We ran DFT-LDA on Sc5In3N8 (P4mm) and found that its E_form is -1.47 eV/atom.
We ran r2SCAN meta-GGA on monoclinic Cs2Fe2IBr5 (No. 8) and found that its highest Gamma-point phonon wavenumber of the calculated cell is 246.6 cm⁻¹ and its maximum local spin moment is 3.473 Bohr magnetons.
When rhombohedral SrIrNiZn (11-20) (No. 160) (slab thickness = 4.2 Å) is calculated with GAM, the density of states within about 0.2 eV of the Fermi energy is 0.761 states/eV per atom.
We ran HSE06 hybrid DFT on the point defect Er_Y in 2H-YCuO2 (No. 194) (1 in every 8 substituted) (remark: doubtful) and found that its calculated largest eigenvalue gap in the neighborhood of the Fermi level is 4.074 eV. Experiment gives undoped YCuO2 (phase not stated) an optical gap of 3.5 eV.
When the point defect Cd_Ir in L10 NbIr (1 in every 16 substituted) is calculated with r2SCAN meta-GGA, the energy of substitution is 1.52 eV.
When rhombohedral PtPdAgB (No. 160) is calculated with r2SCAN meta-GGA, the lattice constant a is 3.134 Å and the c-axis length is 20.22 Å.
We ran PET-OMat-S (machine-learned potential) on NiAu2Zn3 (P4/mmm) and found that its min. optical phonon freq. at Γ (imag. as negative) is 45.89 cm⁻¹.
We ran DFT (PBEsol) on the point defect Sn_As (next to 1 As and 5 In) in orthorhombic InGaAs2 (No. 38) (1 in every 24 substituted) and found that its lattice constant a is 16.62 Å, its lattice constant b is 5.507 Å, its c-axis length is 5.587 Å, its mean dopant-site bond length (CN = 6) is 2.890 Å and its ΔV_atom/V_atom is 0.993 %.
When triclinic MgLiCuSiSTe3 (No. 1) is calculated with BEEF-vdW, the E_form is -0.57 eV/atom.
We ran r2SCAN meta-GGA on the neutral point defect Mg_Cu (site 3 of 3) in tetragonal Mg4RhCu3 (No. 123) (32-atom cell, chemical potentials of the pure elements) and found that its E_form is 0.59 eV.
We ran optB88-vdW on a neutral Pt vacancy in Rh3PtGa2 (P2/m) (24-atom cell) and found that its density of states within about 0.4 eV of the Fermi energy is 0.760 states/eV per atom.
We ran BEEF-vdW on the point defect Hf_Sc in orthorhombic ScZnGaAl (No. 47) (1 in every 8 substituted) and found that its density of states within about 0.4 eV of the Fermi energy is 0.314 states/eV per atom.
When the point defect Zn_Si in cubic TaMn2Si (No. 225) (1 in every 8 substituted) is calculated with HSE06 hybrid DFT, the spin polarization around the Fermi energy is -99.83 % and the net magnetic moment of the simulation cell (spin only) is 10 Bohr magnetons.
When the point defect N_O (next to 2 H) in monoclinic H2FePO5 (No. 15) (10% N-doped) is calculated with evGW@r²SCAN (remark: not the ground state; doubtful), the calculated largest eigenvalue gap in the neighborhood of the Fermi level is 2.332 eV.
When a neutral Ru-on-Ti antisite in Ti2RuB2 (P4/mbm) (30-atom cell, from the pure elements) is calculated with r²SCAN+SOC, the E_form is 2.41 eV.
When tetragonal Sr2Au2Bi (No. 127) is calculated with r2SCAN meta-GGA, the E_form is -0.82 eV/atom.